We ran r2SCAN+rVV10 on C18H15N3O in P21 and found that its energy above the convex hull is 279 meV/atom, its crystal binding energy relative to isolated atoms is 5.13 eV/atom and its theoretical density is 1.38 g/cc.
When BaAl2S4 in Cccm is calculated with r2SCAN + SOC, the SOC-induced valence-band spin splitting is 0.00 meV, the k-linear spin-splitting coefficient of the valence band is 0.00 eV Å, the conduction-band spin splitting Δ_c is 0.00 meV and the SOC-induced spin-splitting parameter α (conduction band) is 0.00 eV Å.